Within DFT (LDA), tetragonal Ge1 Ir6 Si1 (space group I-42m, no. 121) (remark: doubtful: it includes the strain energy of another functional's geometry) is found to have an excess enthalpy over a mechanical mixture of I4/mcm Ir3Si and I4/mcm Ir3Ge of 3.141 meV/atom.